HSE06 gives a (110)-oriented surface of intermetallic Ti4FeRh [P4/mmm] (4.2 Å thick film) a calculated E_gap of 0.00 eV. LDA predicts that Hf2ZrTiIr8Zn4 [Imm2] has a calculated E_gap of 0.00 eV. HSE06 gives a (100)-oriented surface of intermetallic Ti2Ni2Al [P4/mbm] (6.7 Å thick film) a calculated E_gap of 0.00 eV. LDA gives a (10-10)-oriented surface of magnesium nickel indium germanide Mg3NiIn3Ge2 [P-62m] (18.8 Å thick film) a calculated E_gap of 0.00 eV. GW (G0W0@PBEsol) predicts that AlGa3S3Se [Cm] has a calculated E_gap of 2.00 eV. r2SCAN gives a (10-10)-oriented surface of intermetallic Pd7Cu4Ga [P-3m1] (11.0 Å thick film) a calculated E_gap of 0.00 eV. r2SCAN+D3(BJ) gives WMoS2Te2 [Pm] a calculated E_gap of 0.67 eV. r2SCAN+SOC predicts that the (110) surface of SrAu3Sn2 [C2/m] (9.2 Å film) has a calculated E_gap of 0.00 eV. HSE06 predicts that a (100) film of YZnSn2 (about 9 Å thick) has a calculated E_gap of 0.00 eV. HSE06 gives the lutetium sulfide LuS2 [C2/m] a calculated E_gap of 2.92 eV. PBEsol predicts that the palladium platinum fluoride PdPt2F9 [P321] has a calculated E_gap of 0.00 eV. r2SCAN+D3(BJ) gives the (001) surface of HgS [P42/mnm] (12.5 Å film) a calculated E_gap of 0.77 eV. Measurements on bulk HgS (α (cinnabar, hexagonal), P3121) find a band gap of 2.0 eV. PBEsol gives a (010)-cut slab of hafnium copper germanide Hf2CuGe (thickness ≈ 8 Å, indices referred to the ordered cell, Au substituted for the outermost Cu) a calculated E_gap of 0.00 eV. HSE06 predicts that a (10-11)-oriented surface of hexagonal close-packed aluminium (19.6 Å thick film) has a calculated E_gap of 0.00 eV. In experiments on bulk Al (phase not stated), the band gap is 0 eV (a metal, no gap). HISS predicts that a (001)-oriented surface of zirconium tantalum nitride Zr4TaN4 [I4/m] (9.2 Å thick film) has a calculated E_gap of 0.00 eV. LDA gives the (110) surface of GeO2 [C2/m] (11.3 Å film) a calculated E_gap of 1.70 eV. When bulk GeO2 (rutile, P42/mnm) is measured, the optical gap is 5.35 eV (direct-allowed transition). PBEsol gives a (100)-oriented surface of Hf3C2O [C2/m] (9.7 Å thick film) a calculated E_gap of 0.00 eV. DD-PBE0 gives BaCa3Sb2O [I4mm] a calculated E_gap of 1.45 eV. r2SCAN+rVV10 gives a (001)-oriented surface of scandium gallium aluminum oxide ScGa2AlO6 [C2/c] (7.7 Å thick film) a calculated E_gap of 3.02 eV. HISS gives a (110)-oriented surface of intermetallic NbWMo2 [F-43m] (4.5 Å thick film) a calculated E_gap of 0.00 eV. HISS predicts that a (101)-oriented surface of α-cristobalite silicon(IV) oxide (12.3 Å thick film) has a calculated E_gap of 8.52 eV. In the lab, bulk SiO2 (amorphous, fused silica) shows a band gap of 9.0 eV (298 K). PBEsol gives a (100)-cut slab of intermetallic Mg3Pt7 (around 14 Å thick, {110} surface in the parent cubic setting) a calculated E_gap of 0.00 eV. HSE06 predicts that ordered AlSb0.5As0.5 [Cmmm] has a calculated E_gap of 1.58 eV. HSE06 predicts that ErTl [Pm-3m] has a calculated E_gap of 0.00 eV.